Computed values

orthorhombic Cl4Na3Tl (Pmmm) by r2SCAN+rVV10 => energy of formation -1.86 eV/atom
triclinic C9H14ClNO4 (P-1) by r2SCAN + spin-orbit coupling => r2SCAN gap with the coupling 4.68 eV
tetragonal AgGeInO4 (I-4) by r²SCAN => electrons per atom (filled shells, Ag 4d) 9.9, band centre from the valence band top (filled shells, Ag 4d) -1.29 eV, electrons per atom (filled shells, In 5s) 0.5, band centre from the valence band top (filled shells, In 5s) -5.77 eV, electrons per atom (filled shells, In 5p) 0.7, band centre from the valence band top (filled shells, In 5p) -3.86 eV
monoclinic O9S2Ta2 (P21/c) by r²SCAN => cohesive energy with spin-orbit coupling 5.75 eV/atom
tetragonal Cr2GaMo (P42/mmc) by r²SCAN => interband ε2 (3 eV) 23, interband ε2 (5 eV) 11
rhombohedral Ce2Cl2Si (R-3m) by HSE06 => calculated band gap 0.63 eV
Na2Nb4O7(SeO3)4 (P-1) by r2SCAN shifted to the HSE06 gap => onset of direct absorption at 1 per μm 4.17 eV, calculated onset above band gap 0.33 eV, onset of direct absorption at 10 per μm 4.66 eV, direct absorption at 589 nm 0.00 per μm, efficiency of an ideal solar cell 0.5 μm thick by direct absorption 0.0 %
trigonal Gd2I2Si (P-3m1) by r2SCAN+rVV10 => field gradient Vzz (I) 1.38 ×10²¹ V/m², field gradient's asymmetry (I) 0.08, quadrupole coupling size (I) 23.0 MHz, highest NQR line (I) 6.89 MHz
tetragonal Ba2Mg3Sn4Zn (P-4m2) by r²SCAN => nearest neighbours (Mg–Sn) 2.81 Å, nearest neighbours (Zn–Sn) 2.88 Å, nearest neighbours (Ba–Sn) 3.70 Å
rhombohedral As3Fe2 (R-3c) by r²SCAN => states at the Fermi level 0.13 per eV per atom
tetragonal CaGeIr (P4/nmm) by r²SCAN => plasma frequency 3.54 eV, rms Fermi velocity 4.38 ×10⁵ m/s, resistivity times mean free path 17.9 ×10⁻¹⁶ Ω m², lowest plasma frequency 3.28 eV, highest plasma frequency 3.66 eV, resistivity times mean free path along best axis 16.6 ×10⁻¹⁶ Ω m²
BaNiZn2Ga (P4/mmm) by r²SCAN => electrons per atom (filled shells, Ba 5p) 5.9, band centre from the Fermi level (filled shells, Ba 5p) -13.84 eV, electrons per atom (filled shells, Ni 3d) 9.0, band centre from the Fermi level (filled shells, Ni 3d) -2.35 eV, electrons per atom (filled shells, Zn 3d) 10, band centre from the Fermi level (filled shells, Zn 3d) -7.37 eV
monoclinic AcH6Pd2Rb (C2/c) by r²SCAN => energy of formation -0.40 eV/atom
tetragonal AsBeCaF (P4/nmm) by r²SCAN => electron mass (in the ab plane) 0.29 m_e, electron mass (along c) 2.5 m_e
monoclinic Ga3Rh4Sc2 (C2/m) by r²SCAN => nearest neighbours (Ga–Ga) 2.50 Å, nearest neighbours (Rh–Ga) 2.54 Å, nearest neighbours (Sc–Rh) 2.64 Å
LaYPd4Sn2 (P-6m2) by r²SCAN => plasma frequency 4.68 eV, rms Fermi velocity 5.88 ×10⁵ m/s, resistivity times mean free path 14.1 ×10⁻¹⁶ Ω m², lowest plasma frequency 3.30 eV, highest plasma frequency 5.24 eV, resistivity times mean free path along best axis 11.8 ×10⁻¹⁶ Ω m²
trigonal MoS4Se2W2 (P3m1) by r2SCAN+rVV10 => distance to the next valence band 0.13 eV
tetragonal GeInO6Sb (P42nm) by r²SCAN => energy of formation -1.71 eV/atom
orthorhombic CuNiO6Pt2 (Cmmm) by r2SCAN+U => electrons per atom (filled shells, O 2p) 4.9, band centre from the valence band top (filled shells, O 2p) -4.50 eV
monoclinic Ni5Pt5W2 (C2/m) by r²SCAN => net moment 0.00 μB/atom
orthorhombic In2IrMg8 (Immm) by r²SCAN => reflectance (450 nm) 68 %, reflectance (550 nm) 67 %, reflectance (633 nm) 63 %, reflectance (650 nm) 62 %
Sc4Co3Al16 (P4/mmm) by r²SCAN => reflectance (450 nm) 52 %, reflectance (550 nm) 55 %, reflectance (633 nm) 54 %, reflectance (650 nm) 54 %
rhombohedral Li3Np3S8U (R-3m) by r²SCAN => volume 23.3 Å³/atom
orthorhombic C4GaTi6 (Cmcm) by r²SCAN => calculated band gap 0.00 eV